Simulation summary

| crystal | case | theory | remark | reaction energy of ligand uptake [eV] |
|---|---|---|---|---|
| uncovered monoclinic HfO2 (-111) | reaction Hf(CF3COO)2* + CF3COOH(g) → Hf(CF3COO)3* + H* (on O) at a top Hf atom (originally bonded to 6 O), in-plane supercell area: 1.31 nm2 | rev-vdW-DF2//r2SCAN+rVV10 | not checked against measurements; a state may be metastable | -1.93 |
| fluorinated bixbyite In2O3(111) with 3.4 F/nm² | reaction In(hfac)* + F* + Hhfac(g) → In(hfac)2* + HF(g) at a top In atom (originally bonded to 3 O and 3 F), in-plane supercell area: 1.78 nm2 | ωB97M-V//r2SCAN+rVV10 | not checked against measurements; a state may be metastable | 0.19 |
| fluorine-passivated α-Al2O3(0001) with 10.2 fluorine atoms per nm² | reaction AlI2* + F* + HI(g) → AlI3* + HF(g) at a top Al atom (originally bonded to 3 F and 3 O), rebuilt surface structure, A_cell = 1.37 nm² | HSE06-D3(BJ)//r2SCAN+rVV10 | not checked against measurements; a state may be metastable; the starting site has a lower form; the surface has many rebuilt forms, and lower ones may exist | 1.16 |
| fluorinated wurtzite ZnO (10-10) surface with an F coverage of 11.9 nm⁻² | reaction Zn* + F* + Al(CH3)3(g) → Zn(CH3)* + AlF(CH3)2(g) at a top Zn atom (originally bonded to 4 F and 1 O), in-plane supercell area: 1.34 nm2 | r2SCAN+rVV10 | not checked against measurements; the surface is metastable, as it has a lower form | -0.71 |
| Cl-terminated (-111) surface of monoclinic HfO2 with 9.2 Cl atoms per nm² | reaction Hf(tfac)* + Cl* + Htfac(g) → Hf(tfac)2* + HCl(g) (tfac = trifluoroacetylacetonate) at a top Hf atom (originally bonded to 4 O and 3 Cl), in-plane supercell area: 1.31 nm2 | ωB97M-V//r2SCAN+rVV10 | not checked against measurements; includes the strain of a crowded layer; may include a rearrangement of the surface | -0.68 |
| (110)-oriented ZnF2 surface | reaction ZnI* + F* + HI(g) → ZnI2* + HF(g) at a top Zn atom (originally bonded to 5 F), in-plane supercell area: 1.65 nm2 | RPBE//r2SCAN+rVV10 | not checked against measurements; a state may be metastable | 0.31 |
| (100)-oriented LiF surface | reaction Li* + F* + SiCl4(g) → LiCl* + SiFCl3(g) at a top Li atom (originally bonded to 5 F), in-plane supercell area: 1.18 nm2 | ωB97M-V//r2SCAN+rVV10 | not checked against measurements | -0.27 |
| amorphous AlF3 model | reaction AlCl* + F* + SiCl4(g) → AlCl2* + SiFCl3(g) at a top Al atom (originally bonded to 5 F), in-plane supercell area: 1.39 nm2 | rev-vdW-DF2//r2SCAN+rVV10 | not checked against measurements; one site of one small amorphous model | -0.04 |